Simulation summary

## Pd7AlP2Te2 [I4/mmm]
r2SCAN results
width of the hyperbolic region: 0.28 eV
mean imaginary part of the interband dielectric function from 800 to 2500 nm: 39